Computed values

| Compound | Case | Functional | Remark | Result |
|---|---|---|---|---|
| NiGe(010)/Ge(001) contact with Sb dopant atoms on interfacial Ge sites | 1.55×10¹⁴ cm⁻² | hybrid DFT (HSE06) | a coarse k-mesh; a lone dopant may differ; an idealized interface; the same calculation in r2SCAN failed its lab check | electron Schottky barrier height shift, doped minus undoped -0.17 eV |
| amorphous Sn0.8La0.2O1.9 on 4H-SiC | - | r2SCAN with hybrid band edges | a learned potential made the glass | barrier height for holes going from the semiconductor to the insulator 1.959 eV |
| Hf2Pd in contact with AlP (110) | - | DFT (r2SCAN) | - | specific interfacial energy 0.39 J/m^2 |
| LaB6 in contact with AlN (000-1) | - | r2SCAN with HSE06 band edges | this method failed its lab check | electron barrier height 2.58 eV; hole barrier height 3.03 eV |
| wurtz-stannite Cu2CdSiSe4 (110)/rhombohedral ScCl3 (0001) interface | - | r2SCAN+rVV10 with HSE06 band edges | - | barrier height for holes going from the film to the substrate 3.50 eV; barrier height for electrons going from the substrate to the film -0.07 eV |
| NiAs2 on ZnO(0001) | - | DFT (r2SCAN) | - | specific interfacial energy 1.49 J/m^2 |
| Yb in contact with CdZnTe2 (001) | - | r2SCAN with HSE06 band edges | this method failed a lab check: a barrier's change between two contacts on one III–V crystal; this method failed a lab check: a barrier's change between two nitrides or other such compounds on Si or Ge | electron barrier height -0.23 eV; hole barrier height 1.71 eV |
| Zn(0001) on MgF2(110) (rutile structure) | - | r2SCAN+rVV10 with HSE06 band edges | - | electron barrier height 2.40 eV |